Computed values

* Si(110) with adsorbed H covering the rest of the surface, band of the scissor of SiH2 bonded to Cl and Si (one mode per cell) at the reacting site before the step SiH2Cl* → SiH* + HCl(g) (at two bonded surface atoms (Si-SiH2Cl and Si-H)), 1.3 nm² cell: rev-vdW-DF2 harmonic wavenumber 892 cm-1
* hydroxylated m-HfO2(-111) with 2.3 terminal and 2.3 bridging OH groups per nm², band of the O-H stretch of hydrogen-bonded OH bonded to two Hf (the lower in wavenumber of 2 such; one mode per cell) at the reacting site after the step O-H* + MoO2Cl2 → O-MoO2Cl* + HCl, 1.3 nm² cell: DFT-PBEsol (remark: such values missed their lab check in r2SCAN+rVV10; the product may have lower forms) harmonic wavenumber 2797 cm-1
* α-cristobalite SiO2(101) surface with 4.9 single silanol groups per nm², band of the Si-O stretch of OH bonded to Si (mixed with the motion of the slab's own bonds; the lower in wavenumber of 2 such; one mode per cell) at the reacting site after the step O-H* + HfCl4 → O-HfCl3* + HCl, 1.6 nm² cell: rev-vdW-DF2 (remark: such values missed their lab check in r2SCAN+rVV10; the product may have lower forms) harmonic wavenumber 903 cm-1
* β-Si3N4(0001) with 6.0 NH2 and 6.0 NH per nm², band of the antisymmetric N-H stretch of weakly hydrogen-bonded NH2 bonded to Si (3 modes per cell) at the reacting site before the step N-H* + HfCp(NMe2)3 → N-Hf(C5H5)(NMe2)2* + HNMe2, 1.5 nm² cell: r²SCAN+rVV10 (remark: such values missed their lab check in r2SCAN+rVV10) harmonic wavenumber (intensity-weighted mean) 3600 cm-1, harmonic wavenumber with D in place of H 2654 cm-1
* hydroxylated α-Al2O3(0001), with 15.3 bridging OH per nm², band of the bend of CH bonded to two C and Hf (the 7th highest in wavenumber of 8 such; one mode per cell) at the reacting site after the step O-H* + Hf(MeCp)2Me(OMe) → O-Hf(MeCp)2(OMe)* + CH4, 1.4 nm² cell: DFT-PBEsol (remark: such values missed their lab check in r2SCAN+rVV10; the product may have lower forms) harmonic wavenumber 803 cm-1